formula; method; remark; overall spin moment when the charge is +1 [μ_B]; H–Se bond length to the nearest neighbor (q = +1) [Å]; perpendicular height of the H atom above the sheet's outermost atomic plane for q = +1 [Å]; net Bader charge of H in the +1 charge state [e]; overall spin moment when the charge is -1 [μ_B]; H–Hf bond length to the nearest neighbor (q = -1) [Å]
H atom adsorbed on the surface of a freestanding 1T-HfSe2 monolayer; HSE06 hybrid DFT; such sites, shapes and spins missed their lab check; 0.0; 1.46; 1.33; 0.01; 0.0; 1.80